First-principles data

the surface step SiH4* + F* → SiH3* + HF* on the Si-terminated (112) surface of tetragonal WSi2 with 16.9 pre-adsorbed F per nm² (supercell area of 1.24 nm²) was studied in RPBE//rev-vdW-DF2 (remark: the layer has a lower arrangement that the search missed; the surface itself rearranges; the layer rearranges into a higher form than its reference, and a lower one may exist; may include a further rebuilding of the surface), where its transition-state energy relative to that on the clean surface, both referenced to the gas phase equals 2.51 eV.
Within harmonic transition-state theory on optB88-vdW//rev-vdW-DF2, the reaction Hf(MeCp)(NH2)* + H* → Hf(NH2)* + MeCpH* on Hf/N-terminated HfN(100) (MeCpH: 1-methylcyclopentadiene) (remark: the same calculation in rev-vdW-DF2 missed its lab check on barriers; only an estimate, as no saddle converged) is found to have a log10(kf/s⁻¹) at 200 °C, per site at unit coverages of -22.4, a log10(kf/s⁻¹) at 300 °C, per site at unit coverages of -16.1, a log10(kf/s⁻¹) at 400 °C, per site at unit coverages of -11.7 and a base-10 logarithm of the per-site reverse rate constant in s⁻¹ at 300 °C and unit coverages of 2.0.
Al on In's site next to Mg on In's site in bixbyite In2O3 [Ia-3] (charge 0, spin 1/2, on the In site with 6 O at a mean 2.18 Å and the In site with 6 O at a mean 2.19 Å, about C1 symmetry, nucleus: Al with 6 O at 1.92 to 2.02 Å, part of the defect, 1.97 Å from the atom with the most spin) was studied in r2SCAN on HSE06 geometries (remark: a lower, rearranged state exists; the isotropic part lacks core polarization), where its ²⁷Al isotropic hyperfine coupling constant equals -20.5 MHz and its ²⁷Al dipolar hyperfine coupling b (A∥ = a_iso + 2b) equals 0.62 MHz.
A gain peak (mostly the Ge-H stretch of GeH bonded to three Ge; the higher in wavenumber of 2 such) in the infrared difference spectrum (after less before, reacting groups only, field normal to the surface, 20 cm-1 line width) of the step Ge-H* + SiMe3(NMe2) → Ge-SiMe3* + HNMe2 on H-terminated Ge(111) (one H per surface Ge atom) (1.2 nm² surface cell) was studied in r2SCAN+rVV10 (remark: not checked against measurements; the product may have lower forms), where its IR intensity gain per cell, expressed as a single line of equal peak height equals 36 km/mol.